DFT results

formula & symmetry & theory & net moment [μB per atom] \\
\hline
BaSrO2 & P4/mmm & r2SCAN meta-GGA & 0.00 \\
Mg2Rh2Al & I4/mmm & r2SCAN meta-GGA & 0.00 \\